Calculated properties

amorphous HfO<sub>2</sub> with 6.7 OH/nm², tetrakis(dimethylamido)hafnium adsorbed on a full inhibitor layer of benzotriazole (bound by benzotriazole + OH* → C6H4N3* + H2O; 4.2 per nm²), less one molecule per cell,, lateral cell area 1.19 nm², under 10 Pa of gas; transition-state theory on HSE06-D3(BJ)//r2SCAN+rVV10 (remark: not checked against measurements; one patch of a glass that a learned potential made; with estimated vibrations); lg θ<sub>eq</sub> for molecular adsorption at 250 °C, with no reactions considered -7.8
clean TiN(100) surface, reaction Ru(tmm)(CO)3 → Ru(tmm)(CO)2* + CO* (Ru(tmm)(CO)3 = tricarbonyl(trimethylenemethane)ruthenium) at a full inhibitor layer of benzaldehyde (bound by benzaldehyde → benzaldehyde*; 2.2 per nm²), less one molecule per cell,, lateral cell area 1.78 nm², under 10 Pa of gas; transition-state theory on rev-vdW-DF2//r2SCAN+rVV10 (remark: not checked against measurements; a higher saddle may lie on the way; from a constrained structure, not a true saddle; the product can fall back, so it assumes a further step that takes 1 s; with estimated vibrations); log10 of the net turnover frequency in s⁻¹ at 150 °C, neglecting competing reactions -8.9; log10 of the net turnover frequency in s⁻¹ at 250 °C, neglecting competing reactions -9.8; log10 of the net turnover frequency in s⁻¹ at 350 °C, neglecting competing reactions -10.4
dried amorphous SiO<sub>2</sub> with 1.4 × 10¹⁴ free OH/cm² and strained, exposed surface Si, reaction HfCl4 → HfCl3* + Cl* at a full inhibitor layer of (dimethylamino)trimethylsilane (bound by SiMe3(NMe2) → SiC3H9* + C2H6N*; 0.7 per nm²), lateral cell area 1.45 nm², under 10 Pa of gas; transition-state theory on ωB97M-V//r2SCAN+rVV10 (remark: not checked against measurements; one patch of a glass that a learned potential made; the slab has a lower form; with estimated vibrations); log10 of the forward rate constant from the adsorbed state (s⁻¹) at 250 °C 5.0